Computed values

wurtzite zinc monoselenide, (11-20) surface, ZnSe termination above ZnSe by DFT (r2SCAN) → tensile surface stress τ averaged over in-plane directions 0.2 N/m
Li2Pt(IO3)6 (P3), O_i center by r²SCAN with HSE06 band edges → unpaired-electron count n_unp at a net charge of +2 2, unpaired-electron count n_unp at a net charge of 0 0.00, unpaired-electron count n_unp at a net charge of -2 0.00
ordered Cd0.8Zn0.2S (R3m), V_Cd center, Wyck. 3a, frac. coords. 0 0 0.2 by r²SCAN with HSE06 band edges (remark: further charges may be stable) → zero-phonon energy for electron capture at a centre of charge -1 0.99 eV, relaxation energy for electron capture in charge state -1 0.43 eV, average phonon energy ⟨ħω⟩ for electron trapping at a defect of charge -1 21 meV, Huang–Rhys factor (lower bound) for electron capture in the -1 charge state 20.6, classical barrier for electron capture by multiphonon emission at a center of charge -1 0.19 eV, luminescence band maximum for radiative capture of an electron by the defect with charge -1 0.57 eV
Sn5(BF4)F9 (P2_1/c), self-trapped electron polaron by r²SCAN+rVV10 → stabilisation energy of the self-trapped state 1.16 eV, depth of the level below the bottom of the conduction band 2.55 eV, strain energy of the distorted lattice 1.39 eV
Sr2ZnS3 (Pnma), S_Zn center, growth conditions giving the lowest defect formation energy by r²SCAN with HSE06 band edges (remark: further charges may be stable) → defect formation energy with EF halfway between the VBM and CBM 1.15 eV
YWN3 (C2/c), W_i center by r²SCAN with HSE06 band edges (remark: further charges may be stable) → unpaired-electron count n_unp at a net charge of +6 0.00, unpaired-electron count n_unp at a net charge of +4 0.00, unpaired-electron count n_unp at a net charge of +3 1, unpaired-electron count n_unp at a net charge of +2 0.00, unpaired-electron count n_unp at a net charge of +1 1, unpaired-electron count n_unp at a net charge of 0 0.00
ordered MgSn0.5Si0.5P2 (I-4), Al_Mg center, Wyck. 2a, frac. coords. 0 0 0, most defect-favoring growth limit by r²SCAN with HSE06 band edges (remark: further charges may be stable) → defect formation energy at the valence band maximum (q = +1) -0.96 eV
SrRh5As2 (Immm), (0 1 1) surface, Rh termination above As by DFT (r2SCAN) → work function Φ 4.45 eV